Computed values

DFT (PBEsol) run on orthorhombic ordered W0.5Mo0.5 [Cmmm], (100) surface, 6.3 Å film finished: work function = 4.10 eV